H2O2 on Si(100)-(2×1) with each dimer atom capped by a single H, coverage 0.85 per nm², intact by r2SCAN+rVV10 (remark: at best metastable, as a reacted form is lower in r2SCAN+rVV10) -> nearest nonbonded approach of adsorbate H to surface H 1.82 Å, maximum change in O–H bond length upon adsorption 0.006 Å, largest-magnitude change in O-O bond length on adsorption (signed) -0.002 Å
SiHCl3/β-Si3N4(0001) adsorption system with site densities of 6.0 per nm² for OH and 6.0 per nm² for NH, coverage 0.67 per nm², intact by r2SCAN+rVV10 (remark: the surface is metastable, as it has a lower form) -> nearest nonbonded approach of adsorbate H to surface H 2.15 Å, maximum change in Si–Cl bond length upon adsorption -0.002 Å, maximum change in Si–H bond length upon adsorption 0.001 Å
SiH2Me2 adsorbed on α-cristobalite SiO2(101) with 4.9 single silanols per nm², coverage 0.61 per nm², intact by r2SCAN+rVV10 -> nearest nonbonded approach of adsorbate H to surface H 1.72 Å, maximum change in Si–H bond length upon adsorption 0.014 Å
SiMe2Cl2 adsorbed on TiN(111), with a full layer of NH in the places of the next N, coverage 1.08 per nm², intact by r2SCAN+rVV10 (remark: an idealized termination) -> nearest nonbonded approach of adsorbate H to surface H 2.10 Å, maximum change in Si–Cl bond length upon adsorption 0.013 Å